Computed values

We ran r2SCAN+rVV10 on polar orthorhombic (Pca21) Hf0.5Zr0.5O2 with Tm on 6.25% of the cation sites and compensating vacancies on 1.56% of the O sites (zero external stress, single Hf15Zr15Tm2O63 SQS cell, concerted ferroelectric switching via tetragonal geometry) (remark: not checked against measurements) and found that its activation barrier for ferroelectric switching is 45.4 meV per formula unit, its energy of the switched state referenced to the as-built state, dopants staying on the same sites is 13.2 meV per formula unit and its P_s = ΔP/2 along the c axis is 49.3 μC cm⁻². When wurtzite AlN with 8.33% of the anions replaced by P (Al48P4N44 cell at zero stress, most favorable ferroelectric switching path found without constraints in 48 formula units) is calculated with DFT (LDA) (remark: not checked against measurements), the activation barrier for ferroelectric switching is 86.8 meV per formula unit. We ran r2SCAN+rVV10 on Mg-Ta co-doped wurtzite AlN with 25% Mg and 12.5% Ta on the cation sites ((0001)-oriented film at -3% biaxial strain, single Al30Mg12Ta6N48 special quasirandom structure, lowest unconstrained polarization-switching path found for 48 formula units) (remark: not checked against measurements) and found that its activation barrier for ferroelectric switching is 75.6 meV per formula unit. We ran HSE06 on r2SCAN+rVV10 geometries on polar orthorhombic (Pca21) HfO2 with Ca on 6.25% of the cation sites and compensating vacancies on 3.12% of the O sites ((001) thin film, in-plane biaxial strain -2%, one Hf30Ca2O62 quasirandom supercell, homogeneous ferroelectric switching with the path passing through the tetragonal polymorph) (remark: not checked against measurements) and found that its activation barrier for ferroelectric switching is 55.0 meV per formula unit. We ran DFT (r2SCAN) on polar orthorhombic HfO2 (space group Pca2_1) with 6.25% of the cations replaced by La and 6.25% by Ta ((001) film, +2% biaxial strain, Hf28La2Ta2O64 SQS cell, homogeneous polarization switching via Pbcm with O crossing the cation planes) (remark: not checked against measurements) and found that its activation barrier for ferroelectric switching is 186.0 meV per formula unit, its energy of the switched state referenced to the as-built state, dopants staying on the same sites is 0.1 meV per formula unit and its P_s = ΔP/2 along the c axis is 75.7 μC cm⁻². When substoichiometric polar Pca2_1 ZrO2 with uncompensated oxygen vacancies occupying 3.12% of the O sublattice ((111) film, -2% biaxial strain, Zr32O62 supercell, uniform switching with O crossing the cation planes via Pbcm) is calculated with r2SCAN+rVV10 (remark: not checked against measurements), the activation barrier for ferroelectric switching is 91.9 meV per formula unit, the energy of the switched state referenced to the as-built state, dopants staying on the same sites is -0.9 meV per formula unit, the P_s = ΔP/2 along the c axis is 61.5 μC cm⁻² and the out-of-plane spontaneous polarisation is 36.8 μC cm⁻². When polar o-ZrO2 co-doped with cation-site Al (3.12%) and anion-site H (1.56%) (zero external stress, single Zr31AlO63H SQS cell, concerted ferroelectric switching via tetragonal geometry) is calculated with r2SCAN+rVV10 (remark: not checked against measurements), the activation barrier for ferroelectric switching is 37.3 meV per formula unit, the energy of the switched state referenced to the as-built state, dopants staying on the same sites is 14.8 meV per formula unit and the P_s = ΔP/2 along the c axis is 51.0 μC cm⁻². When polar orthorhombic (Pca21) HfO2 with uncompensated vacancies on 3.12% of the O sites ((001) film at +2% biaxial strain, Hf32O62 cell, uniform polarization reversal with oxygen crossing the cation planes, through Pbcm) is calculated with HSE06 on r2SCAN+rVV10 geometries (remark: not checked against measurements), the activation barrier for ferroelectric switching is 182.5 meV per formula unit. We ran r2SCAN+rVV10 on polar orthorhombic (Pca21) Hf0.5Zr0.5O2 with Sr on 6.25% of the cation sites and compensating vacancies on 3.12% of the O sites (biaxially strained (0%) (001) film, single Hf15Zr15Sr2O62 SQS, coherent polarization reversal by exchange of the polar and nonpolar spacer layers) (remark: not checked against measurements) and found that its activation barrier for ferroelectric switching is 61.9 meV per formula unit, its energy of the switched state referenced to the as-built state, dopants staying on the same sites is 53.8 meV per formula unit and its P_s = ΔP/2 along the c axis is 41.3 μC cm⁻². We ran HSE06 on r2SCAN+rVV10 geometries on polar o-ZrO2 co-doped with cation-site Y (3.12%) and anion-site Cl (1.56%) (zero stress, single Zr31YO63Cl SQS cell, homogeneous polarization switching with polar and spacer layers interchanged) (remark: not checked against measurements; the band's highest image may be no saddle; may be too low, as this method's own top may lie elsewhere; another path to the same state is lower) and found that its activation barrier for ferroelectric switching is 33.8 meV per formula unit. When polar orthorhombic HfO2 (space group Pca2_1) with 6.25% of the cations replaced by Y and 3.12% by Mo (zero external stress, single Hf29Y2MoO64 SQS cell, concerted ferroelectric switching via tetragonal geometry) is calculated with DFT (r2SCAN) (remark: not checked against measurements), the activation barrier for ferroelectric switching is 58.6 meV per formula unit, the energy of the switched state referenced to the as-built state, dopants staying on the same sites is -6.7 meV per formula unit and the P_s = ΔP/2 along the c axis is 50.8 μC cm⁻². When polar orthorhombic (Pca21) ZrO2 with Sr on 6.25% of the cation sites and compensating vacancies on 3.12% of the O sites ((001) film, +2% biaxial strain, Zr30Sr2O62 SQS cell, homogeneous polarization switching via Pbcm with O crossing the cation planes) is calculated with r2SCAN+rVV10 (remark: not checked against measurements), the activation barrier for ferroelectric switching is 124.6 meV per formula unit, the energy of the switched state referenced to the as-built state, dopants staying on the same sites is 0.1 meV per formula unit and the P_s = ΔP/2 along the c axis is 65.4 μC cm⁻². We ran DFT (LDA) on polar orthorhombic (Pca21) HfO2 with La on 6.25% of the cation sites and compensating vacancies on 1.56% of the O sites ((111) film, 0% biaxial strain, Hf30La2O63 SQS cell, homogeneous polarization switching via Pbcm with O crossing the cation planes) (remark: not checked against measurements) and found that its activation barrier for ferroelectric switching is 151.4 meV per formula unit, its energy of the switched state referenced to the as-built state, dopants staying on the same sites is 4.9 meV per formula unit and its P_s = ΔP/2 along the c axis is 66.2 μC cm⁻². We ran HSE06 on r2SCAN+rVV10 geometries on wurtzite AlN with 8.33% Y on the cation sublattice (ε = +2% (biaxial), (0001) film, Al44Y4N48 SQS supercell, collective wurtzite-to-wurtzite inversion via the layered-hexagonal geometry) (remark: not checked against measurements) and found that its activation barrier for ferroelectric switching is 266.0 meV per formula unit. We ran DFT-PBEsol on tin-doped ZrO2 in the polar Pca2_1 phase, Sn on 6.25% of cation sites ((001)-oriented film at +2% biaxial strain, single Zr30Sn2O64 special quasirandom structure, lowest unconstrained polarization-switching path found for 32 formula units) (remark: not checked against measurements; the path passes a structure below both polar states; its saddle is one of uniform reversal) and found that its activation barrier for ferroelectric switching is 10.1 meV per formula unit. When polar orthorhombic (Pca21) Hf0.5Zr0.5O2 with Eu on 6.25% of the cation sites and compensating vacancies on 1.56% of the O sites (zero external stress, single Hf15Zr15Eu2O63 SQS cell, concerted ferroelectric switching by O migration across the cation layers via Pbcm) is calculated with HSE06 on r2SCAN+rVV10 geometries (remark: not checked against measurements), the activation barrier for ferroelectric switching is 170.3 meV per formula unit. We ran DFT-PBEsol on polar orthorhombic (Pca21) Hf0.75Zr0.25O2 with Ba on 6.25% of the cation sites and compensating vacancies on 3.12% of the O sites (stress-free, one quasi-random Hf23Zr7Ba2O62 cell, lowest unconstrained path found for polarization reversal in 32 formula units) (remark: not checked against measurements) and found that its activation barrier for ferroelectric switching is 24.2 meV per formula unit. We ran r2SCAN+rVV10 on polar orthorhombic (Pca21) Hf0.5Zr0.5O2 with Sr on 3.12% of the cation sites and compensating vacancies on 1.56% of the O sites ((001) film, +3% biaxial strain, Zr16Hf15SrO63 SQS cell, homogeneous polarization switching via Pbcm with O crossing the cation planes) (remark: not checked against measurements) and found that its activation barrier for ferroelectric switching is 155.8 meV per formula unit, its energy of the switched state referenced to the as-built state, dopants staying on the same sites is 1.1 meV per formula unit and its P_s = ΔP/2 along the c axis is 71.6 μC cm⁻². We ran HSE06 on r2SCAN+rVV10 geometries on polar orthorhombic (Pca21) HfO2 with Gd on 12.5% of the cation sites and compensating vacancies on 3.12% of the O sites (biaxially strained (-2%) (001) film, single Hf28Gd4O62 SQS, coherent polarization reversal by exchange of the polar and nonpolar spacer layers) (remark: not checked against measurements; includes an atom's hop to another site) and found that its activation barrier for ferroelectric switching is 53.1 meV per formula unit. We ran r2SCAN+rVV10 on polar orthorhombic HfO2 (space group Pca2_1) with 3.12% of the cations replaced by Sr and 3.12% by W (zero stress, single Hf30SrWO64 SQS cell, homogeneous polarization switching with polar and spacer layers interchanged) (remark: not checked against measurements; another path to the same state is lower) and found that its activation barrier for ferroelectric switching is 70.3 meV per formula unit. We ran DFT-PBEsol on wurtzite AlN with Zn on 16.7% of the cation sites and Si on 16.7% of the cation sites ((0001) film at -1% biaxial strain, one quasi-random Al32Zn8Si8N48 cell, lowest unconstrained path found for polarization reversal in 48 formula units) (remark: not checked against measurements) and found that its activation barrier for ferroelectric switching is 92.1 meV per formula unit. We ran HSE06 on r2SCAN+rVV10 geometries on Mg-Hf co-doped wurtzite GaN with 16.7% Mg and 16.7% Hf on the cation sites (ε = +2% (biaxial), (0001) film, Ga32Mg8Hf8N48 SQS supercell, collective wurtzite-to-wurtzite inversion via the layered-hexagonal geometry) (remark: not checked against measurements) and found that its activation barrier for ferroelectric switching is 257.4 meV per formula unit. We ran r2SCAN+rVV10 on Ca-Zr co-doped wurtzite AlN with 8.33% Ca and 8.33% Zr on the cation sites (ε = -2% (biaxial), (0001) film, Al40Ca4Zr4N48 SQS supercell, collective wurtzite-to-wurtzite inversion via the layered-hexagonal geometry) (remark: not checked against measurements) and found that its activation barrier for ferroelectric switching is 507.7 meV per formula unit, its energy of the switched state referenced to the as-built state, dopants staying on the same sites is 18.1 meV per formula unit and its P_s = ΔP/2 along the c axis is 133.0 μC cm⁻². We ran r2SCAN+rVV10 on polar orthorhombic Hf0.5Zr0.5O2 (space group Pca2_1) with 3.12% of the cations replaced by Sr and 3.12% by W (zero external stress, single Hf15Zr15SrWO64 SQS cell, concerted ferroelectric switching by O migration across the cation layers via Pbcm) (remark: not checked against measurements) and found that its activation barrier for ferroelectric switching is 141.6 meV per formula unit, its energy of the switched state referenced to the as-built state, dopants staying on the same sites is 2.0 meV per formula unit and its P_s = ΔP/2 along the c axis is 67.7 μC cm⁻².